Calculated properties

β-barium orthotitanate (carriers: electrons) was studied in HSE06, where its me* (HSE06, lightest direction) equals 0.51 m_e, its maximum eigenvalue of the electron effective mass tensor at the HSE06 level equals 1.32 m_e, its assured HSE06 electron DOS effective mass equals 0.78 m_e, its electron complexity factor (HSE06) equals 1, its assured Fermi surface complexity factor for electrons from HSE06 equals 1 and its HSE06 minimum direct CB1–CB2 splitting near the CBM equals 0.17 eV.
Within HSE06, Ag₂BeSiS₄ in Pc (carriers: electrons) is found to have a me* (HSE06, lightest direction) of 0.25 m_e, a maximum eigenvalue of the electron effective mass tensor at the HSE06 level of 0.33 m_e, an assured HSE06 electron DOS effective mass of 0.27 m_e, an electron complexity factor (HSE06) of 1, an assured Fermi surface complexity factor for electrons from HSE06 of 1 and a HSE06 minimum direct CB1–CB2 splitting near the CBM of 0.62 eV.
Zn2GeSiP4 in I-4 (carriers: electrons) was studied in HSE06, where its me* (HSE06, lightest direction) equals 0.38 m_e, its maximum eigenvalue of the electron effective mass tensor at the HSE06 level equals 0.90 m_e, its assured HSE06 electron DOS effective mass equals 0.69 m_e, its electron complexity factor (HSE06) equals 1.2, its assured Fermi surface complexity factor for electrons from HSE06 equals 1.2 and its HSE06 minimum direct CB1–CB2 splitting near the CBM equals 0.27 eV.
Zn₃SbI₃ in Pm (carriers: both) was studied in HSE06, where its me* (HSE06, lightest direction) equals 0.20 m_e, its maximum eigenvalue of the electron effective mass tensor at the HSE06 level equals 0.27 m_e, its n-type DOS effective mass md* at the HSE06 level equals 0.22 m_e, its assured HSE06 electron DOS effective mass equals 0.22 m_e, its electron complexity factor (HSE06) equals 0.9 and its assured Fermi surface complexity factor for electrons from HSE06 equals 0.9.
Na₂HgSnSe₄ in I-4 (carriers: electrons) was studied in HSE06, where its me* (HSE06, lightest direction) equals 0.25 m_e, its maximum eigenvalue of the electron effective mass tensor at the HSE06 level equals 0.25 m_e, its n-type DOS effective mass md* at the HSE06 level equals 0.24 m_e, its assured HSE06 electron DOS effective mass equals 0.24 m_e, its electron complexity factor (HSE06) equals 0.9 and its assured Fermi surface complexity factor for electrons from HSE06 equals 0.9.
Within HSE06, Ti3Sn7O20 in Cmmm (carriers: electrons) is found to have a me* (HSE06, lightest direction) of 1.35 m_e, a maximum eigenvalue of the electron effective mass tensor at the HSE06 level of 2.22 m_e, an assured HSE06 electron DOS effective mass of 1.52 m_e, an electron complexity factor (HSE06) of 0.9, an assured Fermi surface complexity factor for electrons from HSE06 of 0.8 and a HSE06 minimum direct CB1–CB2 splitting near the CBM of 0.23 eV.